* GaMe3 adsorbed on α-quartz SiO2(10-10) with 7.6 vicinal silanols per nm², molecular adsorption, coverage 0.76 nm⁻²: HSE06-D3//r²SCAN+rVV10 (remark: the same calculation in r2SCAN+rVV10 missed its lab check) adsorption energy (negative if bound) -0.76 eV
* Si2H6 adsorbed on Si-terminated CoSi2(111) precovered with 2.7 Me-amd per nm², 1.49 nm² cell, Me-amd: N,N'-dimethylacetamidinate: rev-vdW-DF2 (remark: this method missed its lab check on clean surfaces; the layer has a lower arrangement that the search missed) adsorption energy (negative if bound) -0.63 eV